Simulation summary

We ran rev-vdW-DF2 on the band of the symmetric Sn-N stretch of N bonded to two C and Sn (mixed with the skeletal bend at N bonded to two C and Sn; one mode per cell) at the reacting site after the step O-SiMe3* + Sn(NMe2)4 → O-Sn(NMe2)3* + SiMe3(NMe2) (earlier: SiMe3(NMe2) binds at O-H and loses NMe2 as HNMe2) on α-cristobalite SiO2(101) slab bearing 4.9 single silanols (≡Si-OH) per square nanometer of surface (1.6 nm² cell) (remark: such values missed their lab check in r2SCAN+rVV10; the product may have lower forms) and found that its harmonic normal-mode frequency is 476 cm⁻¹.